According to PBEsol on HSE06 geometries, a Pt_Si-H_i pair in elemental silicon-I (charge 0, spin 1/2, about Cs symmetry, nucleus: Pt with 1 H at 1.62 Å and 4 Si at 2.37 to 2.38 Å, part of the defect and with the most spin) (remark: transition-metal guests' couplings missed their lab check; much of the isotropic part may be the PAW potential's error; the orbital term is left out, and may be large) has a ¹⁹⁵Pt isotropic hyperfine constant of -88.5 MHz.